{"compound": "the reaction Ni(NO)* → Ni* + NO* on Al/Ni-terminated NiAl(110)", "method": "rev-vdW-DF2", "remark": "this method missed its lab check; an earlier saddle may be higher", "barrier height from the adsorbed reactant to the transition state [eV]": 0.73}
{"compound": "nitrogen-on-oxygen substitutional defect in amorphous indium-gallium-zinc oxide (In:Ga:Zn molar ratio of 1:1:2)", "system": "relative to half a molecule each of N₂ and O₂, electron chemical potential at the CBM, O site with original nearest neighbours Ga at 1.79, 1.85 Å and Zn at 1.94 Å", "method": "HSE06", "remark": "a learned potential made the glass; not checked against measurements, and a related check on crystals missed; a single hole may be bound too weakly; one site in one model", "defect formation energy, q = 0 [eV]": 4.65}